First-principles data

cobalt disilicide (Fm-3m), (111) cleavage through a layer of substitutional Ge on Si sites, CaF2-type structure, Ge areal density 2.05 nm⁻² or 1 per 4 in-plane primitive cells, neutral supercell, cut between layers spaced 1.53 Å, Si outermost on both faces
functional: r2SCAN+rVV10 on r2SCAN geometries
remark: not checked against measurements
rigid ΔW<sub>sep</sub> per Ge atom (doped minus pure crystal): -0.72 eV
ideal cleavage strength (rigid separation, estimated at the opening where the r2SCAN stress peaks): 29.6 GPa
relative change in peak traction compared with the pure crystal, estimated at the r2SCAN peak opening: -6.9 %